1. rhombohedral calcium mercury iodide (Ca3Hg2I6) (R-3m): DFT (r2SCAN) electron DOS mass 3.04 m_e, electron effective mass in the lightest direction 1.00 m_e, energy separation to the next conduction band at the CBM 0.17 eV, hole DOS mass 10.67 m_e, lowest hole effective mass in any crystal direction 5.39 m_e, splitting between the top two valence bands at the VBM 1.51 eV
2. orthorhombic lithium silver iodide (LiAgI2) (Pna2_1): r²SCAN+rVV10 compression modulus 22 GPa